DFT results

HSE run on an O vacancy holding one H in amorphous In-Ga-Zn oxide (In:Ga:Zn = 2:3:1) (remark: a learned potential made the glass; not checked against measurements; in r2SCAN it would probably ionise first at some sites) finished: site-to-site standard deviation of the minimum single-hop barrier from metal-bound H to a hydroxyl, q = +1 = 0.34 eV, standard deviation of the easiest single hop's barrier height over sites, for H hopping from metal to metal in charge state +1 = 0.61 eV
HSE06 on r²SCAN geometries run on a-InGaZnO (In:Ga:Zn = 1:1:2), In atom (neighbours O at 2.14, 2.14, 2.14, 2.16, 2.21 and 2.28 Å; nearest metal Zn at 3.03 Å; 5.08 Å from the defect) at an O vacancy (charge +1; the missing O was bonded to 1 In and 2 Ga; nearest metals Ga at 1.8 Å, In at 2.3 Å, Ga at 3.0 Å, Zn at 3.1 Å and Ga at 3.4 Å) (remark: a learned potential made the glass; it may ionize in a larger cell; this form is never the stable one in HSE06) finished: s contribution to the local spin moment in the PAW sphere = 0.004 electrons, n_p↑ − n_p↓ within the atomic PAW sphere = 0.001 electrons, atomic d spin population ρ_d within the PAW radius = 0.000 electrons